formula; space group; functional; remark; result; experiment
C16H16N2O4; P-1, No. 2; r2SCAN+rVV10 shifted to the HSE06 gap; -; "long-wavelength index of refraction 1.80; electronic contribution to the dielectric constant 3.25; n(589 nm) 1.86; birefringence in the long-wavelength limit 0.447; Δn(589 nm) 0.518; Abbe value 18"; -
Ag2CuGaS4; I-4, No. 82; r2SCAN; metallic, and in good metals electrons carry most of the heat; "B/G 5.47; longitudinal speed of sound 4.33 km/s; v_t 1.66 km/s; Debye sound velocity v_D 1.88 km/s; Debye temperature 205 K; glass limit of κ_lat 0.57 W/m-K"; -
CuUCl6; C2/m, No. 12; r2SCAN+rVV10; -; "NN Cu–Cl separation 2.46 Å; NN U–Cl separation 2.52 Å"; -
CsCuNiF5; Imma, No. 74; r2SCAN+U; -; "hole effective mass along [010] 5.0 m_e; m_h* (∥ a) 10 m_e; c-axis hole effective mass 23 m_e"; -
ordered Ba0.5Sr0.5ZrO3; P4/mmm, No. 123; r2SCAN; -; "average QTAIM charge of Ba 1.57 e; average QTAIM charge of Sr 1.65 e; average QTAIM charge of Zr 2.65 e; average QTAIM charge of O -1.42 e"; -
C15H16IN3O5; P-1, No. 2; r2SCAN+rVV10; -; "average QTAIM charge of C 0.38 e; average QTAIM charge of H 0.11 e; average QTAIM charge of O -1.18 e; average QTAIM charge of N -0.49 e; average QTAIM charge of I 0.01 e"; -
C2H16N2Na4O16P4Zn; P-1, No. 2; r2SCAN+rVV10; -; bulk modulus K 48 GPa; -
CoPTe; Pmn21, No. 31; r2SCAN; -; "interband imaginary permittivity ε″ at 0.5 eV 0.29; interband imaginary permittivity ε″ at 0.75 eV 0.27; interband imaginary permittivity ε″ at 1 eV 2.3; interband imaginary permittivity ε″ at 1.25 eV 7.9; interband imaginary permittivity ε″ at 1.5 eV 18; interband imaginary permittivity ε″ at 2 eV 23"; -
GdTeAt; Pmmn, No. 59; r2SCAN+rVV10; -; "electron effective mass along the b axis 1.1 m_e; m_e* along a 1.5 m_e; m_e*[001] 2.7 m_e"; -
Ba2ZnGa4Si3; P-4m2, No. 115; r2SCAN; -; "mean atoms-in-molecules (AIM) basin volume for Ba 25.2 Å3; mean atoms-in-molecules (AIM) basin volume for Zn 18.6 Å3; mean atoms-in-molecules (AIM) basin volume for Ga 19.4 Å3; mean atoms-in-molecules (AIM) basin volume for Si 23.0 Å3"; -
TlAlI4; P21/c; r2SCAN+rVV10; -; "m*_DOS (electrons) 2.0 m_e; conduction-band effective DOS at 300 K 7.2e+19 per cm³; gap to the next-higher conduction band 0.00 eV; hole effective mass 3.1 m_e; hole DOS effective mass 4.0 m_e; valence band effective density of states N_v at 300 K 2e+20 per cm³"; -
Y3NiAl3; C2/m; r2SCAN; -; "average QTAIM charge of Y 1.48 e; average QTAIM charge of Ni -2.51 e; average QTAIM charge of Al -0.64 e"; -
La3SnS2; Immm; r2SCAN+rVV10; -; volume 29 Å3/atom; -
ordered Cd0.5Zn0.5Te; R3m, No. 160; r2SCAN+rVV10; -; "electron occupation of the 4d subshell per cadmium atom 10; occupied Cd 4d band center relative to the valence band maximum -8.42 eV; electron occupation of the 3d subshell per zinc atom 10; occupied Zn 3d band center relative to the valence band maximum -6.94 eV; electron occupation of the 5s subshell per tellurium atom 1.9; occupied Te 5s band center relative to the valence band maximum -11.05 eV"; -
Na3LuBr6; P-31c, No. 163; r2SCAN+rVV10; -; "conduction-band effective mass parallel to the ab plane 3.5 m_e; m_e*[001] 3.9 m_e"; -
AgAuZn2; Fm-3m; r2SCAN; -; "modulus of rigidity (G) 26.6 GPa; Young's modulus E 74.5 GPa; Poisson's ratio ν 0.40; calculated density 11.7 g cm⁻³; K 124 GPa; A^U 8.3"; -
HgS; Pmmn, No. 59; r2SCAN+rVV10; -; formation energy -0.1 eV/atom; HgS (cinnabar, P3121): formation enthalpy -13.9 kcal/mol (298 K)
SrCrCmZrO6; R3m, No. 160; r2SCAN+U; -; volume 13 Å3/atom; -
Tl3RhF7; P1; r2SCAN+rVV10; -; conduction-band effective mass 6.90 m_e; -
ZnSbF5; P21/c, No. 14; r2SCAN; -; "magnitude of the Sb quadrupole coupling constant 322 MHz; highest Sb NQR frequency 96.6 MHz"; -
NbReSi; P-62m, No. 189; r2SCAN; -; "electron occupation of the 4d subshell per niobium atom 4.3; niobium 4d band centre (filled states only, Fermi level at zero) -3.51 eV; electron occupation of the 5d subshell per rhenium atom 6.1; rhenium 5d band centre (filled states only, Fermi level at zero) -3.51 eV; electron occupation of the 3p subshell per silicon atom 2.8; silicon 3p band centre (filled states only, Fermi level at zero) -4.86 eV"; -
Zr6PdSb2; P-62m, No. 189; r2SCAN; -; "ω_p 3.20 eV; root-mean-square Fermi velocity 3.55 ×10⁵ m/s; λ × ρ_0 17.7 ×10⁻¹⁶ Ω m²; lowest Drude plasma frequency 1.76 eV; highest plasma frequency ω_p in any direction 4.94 eV; electrical resistivity times electron mean free path (ρ·λ) for transport along the best axis 7.54 ×10⁻¹⁶ Ω m²"; -
Sr3PtZn; P21/m; r2SCAN; -; "Sr 4d PDOS at E_F (states/eV/Sr atom) 0.86; Pt 5d PDOS at E_F (states/eV/Pt atom) 0.14; Zn 3d PDOS at E_F (states/eV/Zn atom) 0.007"; -
Pt3Ga4; C2/m; r2SCAN; -; "modulus of rigidity (G) 28.5 GPa; Young's modulus E 77.5 GPa; Poisson's ratio ν 0.36; calculated density 11.4 g cm⁻³; K 91.1 GPa; A^U 1.2"; -
Y2GaAl2; C2/m, No. 12; r2SCAN; -; formation energy -0.6 eV/atom; -
Lu2Ni12P7; P-6; r2SCAN; -; "ω_p 1.90 eV; root-mean-square Fermi velocity 1.87 ×10⁵ m/s; λ × ρ_0 28.7 ×10⁻¹⁶ Ω m²; lowest Drude plasma frequency 1.16 eV; highest plasma frequency ω_p in any direction 2.85 eV; electrical resistivity times electron mean free path (ρ·λ) for transport along the best axis 13.9 ×10⁻¹⁶ Ω m²"; -
Am; Fm-3m, No. 225; r2SCAN; -; "interband imaginary permittivity ε″ at 3 eV 12; interband imaginary permittivity ε″ at 5 eV 4.1"; -
Zr3Cu4Al2; C2/m, No. 12; r2SCAN; -; volume 16 Å3/atom; -
TiGa2; I41/amd, No. 141; r2SCAN; -; "interband imaginary permittivity ε″ at 0.5 eV 58; interband imaginary permittivity ε″ at 0.75 eV 43; interband imaginary permittivity ε″ at 1 eV 36; interband imaginary permittivity ε″ at 1.25 eV 29; interband imaginary permittivity ε″ at 1.5 eV 25; interband imaginary permittivity ε″ at 2 eV 23"; -
α-SrCN2; Pnma, No. 62; GW (G0W0@r2SCAN); -; theoretical bandgap 6.0 eV; -
CaCo2C2; I4/mmm, No. 139; r2SCAN; -; "electron occupation of the 3d subshell per cobalt atom 7.7; cobalt 3d band centre (filled states only, Fermi level at zero) -2.93 eV; electron occupation of the 2p subshell per carbon atom 3.5; carbon 2p band centre (filled states only, Fermi level at zero) -4.69 eV"; -
C10H10MnN4O10; P21/c, No. 14; r2SCAN+rVV10; -; "mean atoms-in-molecules (AIM) basin volume for Mn 10.5 Å3; mean atoms-in-molecules (AIM) basin volume for C 7.1 Å3; mean atoms-in-molecules (AIM) basin volume for O 16.6 Å3; mean atoms-in-molecules (AIM) basin volume for N 13.4 Å3; mean atoms-in-molecules (AIM) basin volume for H 2.5 Å3"; -